Q: What does HSE06+rVV10 on r2SCAN+rVV10 geometries give for one Co atom on free-standing monolayer h-BN with a four-atom hole (one N and its three neighbours) whose 6 rim atoms each carry one H (remark: not checked against measurements)?
A: The barrier to pass through the sheet from where it lands is 0.74 eV.

Task: estimate the HSE06+rVV10 on r2SCAN+rVV10 geometries result for a lone Zn atom on free-standing graphene with a 4-vacancy cluster comprising one C site and its three adjacent sites (remark: not checked against measurements; a lower path may be missing).
Answer: barrier to pass through the sheet from where it lands 0.84 eV